gas-phase ion-pair formation e⁻ + In(OiPr)3 → In(OiPr)2⁻ + OiPr⁺ (rearranged) + e⁻ / PBE0-D3(BJ)//ωB97X-D3(BJ) (remark: not checked against measurements) / thermochemical threshold energy at 0 K 6.04 eV
MeC(NMe)2 adsorbed on the Ni/Si-terminated NiSi(111) surface, 1.16 nm² cell, Me-amd: N,N'-dimethylacetamidinate / r²SCAN+rVV10//rev-vdW-DF2 (remark: not checked against measurements; a forced packing, past saturation) / mean formation energy per adsorbate (4.3 per nm², against CH4(g), NH3(g) and H2(g)) 4.10 eV / mean formation energy per adsorbate (5.2 per nm², against CH4(g), NH3(g) and H2(g)) 4.79 eV
reaction of adsorbed Ir(CO)3 with adsorbed AlH3Cl to form adsorbed IrH(CO)3 and AlH2Cl on Ir(111) / rev-vdW-DF2 (remark: this method missed its lab check; a bond is so stretched that an adsorbate may be little more than its pieces; an earlier saddle may be higher) / activation barrier from the separately adsorbed reactants 0.36 eV
quartz-type GeO2, O vacancy paired with an O vacancy, charge +1, spin 1/2, about C1 symmetry, nucleus: Ge with 3 O at 1.76 to 1.77 Å and 1 Ge at 2.56 Å, 2.56 Å from the atom with the most spin / PBEsol on HSE06 geometries (remark: this charge is never the stable one; the isotropic part lacks core polarization) / isotropic ⁷³Ge hyperfine coupling a -254 MHz / axial ⁷³Ge hyperfine coupling b (A∥ = a + 2b) -7.34 MHz
Si–O bond cleavage in Si(OH)3-OSiH3 (a cluster model of SiO2) by HF2⁻ in aqueous solution, 3 further explicit waters, etchant at 1 mol/L, associative path / DLPNO-CCSD(T)/CBS//B3LYP-D4 plus ωB97M-V/SMD solvation (remark: this method missed its lab check) / Gibbs energy barrier at 25 °C (largest rise from the reactants or any minimum reached first) 54.0 kJ/mol / log10 of the Eyring rate per bond in s⁻¹ (25 °C, 1 mol/L of etchant) 3.3
cleavage of chlorine from surface-bound SiBrCl, with SiBr and Cl both staying adsorbed, on tetragonal MoSi2(112) terminated by silicon / rev-vdW-DF2 (remark: this method missed its lab check) / activation barrier from the adsorbed reactant 0.28 eV
SiO2 film on the Si(110) substrate, O atom (bonded to 3 Si at 1.77 to 1.81 Å; 1.8 Å from the defect's centre; 3.7 Å into the amorphous SiO2 from the interface) at a Si dangling bond (backed by three O) (charge +1; 4.0 Å into the amorphous SiO2 from the interface) in a stack / HSE06 ΔSCF (remark: atoms' shifts narrowly missed their lab check; one small model of the interface; atoms move off their sites) / core-level O 1s binding-energy shift (relative to the same atom without the defect) 2.84 eV
InGaZnO4 (amorphous, low density, 4.75 g/cm³), Ga atom (bonded to 4 O; 3.01 Å from the defect) at an O vacancy holding two H (charge 0; as two H on metals; the missing O was bonded to 2 In, 1 Ga and 1 Zn; nearest metals In at 2.0 Å, Ga at 2.3 Å, In at 2.5 Å, Zn at 2.5 Å and Zn at 3.4 Å) / LAK on r²SCAN geometries (remark: such values missed their lab check; a learned potential made the glass) / quadrupole coupling C_Q of ⁷¹Ga -20.0 MHz